* hydroxylated monoclinic HfO2(-111), with 2.3 terminal OH and 2.3 bridging OH per nm², reaction C3H9OSi* + H* → C3H10OSi at a full inhibitor layer of (dimethylamino)trimethylsilane (bound by SiMe3(NMe2) + H* → SiC3H9* + C2H7N; 3.1 per nm²), 1.31 nm² cell: transition-state theory on ωB97M-V//r2SCAN+rVV10 (remark: r2SCAN+rVV10 missed its lab check on layers' densities and losses; a lower path may exist; the loss may only thin the layer) log10 of the site-normalized net reaction rate in s⁻¹ at 150 °C, with competing channels neglected -4.6, log10 of the site-normalized net reaction rate in s⁻¹ at 250 °C, with competing channels neglected -0.1, log10 of the site-normalized net reaction rate in s⁻¹ at 350 °C, with competing channels neglected 3.0, log10 of the site-normalized net reaction rate in s⁻¹ at 450 °C, with competing channels neglected 5.2